- the aqueous cleavage of the Si-O bond of SiF3-OH by acid hydrolysis with H3O⁺, 3 further explicit waters, etchant at 1 mol/L, associative path: ωB97M-V/SMD//B3LYP-D4 (remark: this method missed its lab check; probably too high, as the hydronium must stay beside the bond) Gibbs energy of activation at 25 °C taken as the largest increase from the reactants or any preceding minimum 70.3 kJ mol⁻¹, log10 of the per-bond transition state theory rate in s⁻¹ at 25 °C in 1 M etchant 0.5, Eyring log(k2/M⁻¹ s⁻¹) per bond at 25 °C and infinite dilution 0.5